| crystal | symmetry | case | method | remark | result |
|---|---|---|---|---|---|
| TaC | Fm-3m | in shear on (001) along [110], other stresses relaxed | r2SCAN | past the first instability in r2SCAN | shear-induced dilatation at 21% shear strain 0.7 %; shear-induced dilatation at 24.5% shear strain 1.2 %; shear-induced dilatation at 25.7% shear strain 1.4 %; shear-induced dilatation at 28% shear strain 1.9 %; shear-induced dilatation at 31.5% shear strain 3.0 % |
| Si | Fd-3m | ordered substitutional alloy with N occupying 1/16 of the Si sites, neutral Si15N cell of symmetry R3m, in shear on (111) along [11-2], other stresses relaxed | r2SCAN | the cell distorts with no load, and only one orientation of that was followed | shear-induced dilatation at 15.8% shear strain -0.6 %; shear-induced dilatation at 16.2% shear strain -0.7 % |
| hexagonal Si2Ta | P6222 | C40 structure, in tension along [2-1-10], other stresses relaxed | r2SCAN | - | dilatation at 1% applied strain in tension 0.7 %; dilatation at 2.5% applied strain in tension 1.7 %; dilatation at 5% applied strain in tension 3.5 %; dilatation at 7.5% applied strain in tension 5.3 %; dilatation at 10% applied strain in tension 7.1 %; dilatation at 12.5% applied strain in tension 8.9 % |
| tetragonal O2Ru | P42/mnm | rutile-type structure, in tension along [110], other stresses relaxed | r2SCAN | run without spin, though a magnetic state lies lower at the highest stress | dilatation at 1% applied strain in tension 0.7 %; dilatation at 2.5% applied strain in tension 1.7 % |